First-principles data

At the r2SCAN + a Boltzmann size-effect model level, CoYGe2 (No. 63) ((110) top surface, current along [001], single crystal with fully diffuse surfaces) (remark: not checked against measurements; its bulk resistivity comes from a calculation that missed its lab check) shows a line resistivity at 295 K (5 nm CD, aspect ratio 1) of 26.2 micro-ohm cm, a line resistivity at 295 K (10 nm CD, aspect ratio 1) of 20.3 micro-ohm cm and a line resistivity at 295 K (20 nm CD, aspect ratio 1) of 17.1 micro-ohm cm.

At the PBEsol + a Boltzmann size-effect model level, C14 YOs2 (P63/mmc) ((10-10) top surface, current along [-12-10], single crystal with fully diffuse surfaces) (remark: not checked against measurements; its bulk resistivity comes from a calculation that missed its lab check; the phonons aren't converged; the lattice has imaginary phonons at 295 K in one or more functionals; the mean free path is too short for Boltzmann transport to be reliable) shows a line resistivity at 295 K (5 nm CD, aspect ratio 1) of 109 micro-ohm cm, a line resistivity at 295 K (10 nm CD, aspect ratio 1) of 97.3 micro-ohm cm and a line resistivity at 295 K (20 nm CD, aspect ratio 1) of 91.7 micro-ohm cm.